* B2 Ba1 Ge1 O6 [R-3], +1.5% uniaxial strain along [0001], other dimensions held: PBEsol low-frequency dielectric constant 10.8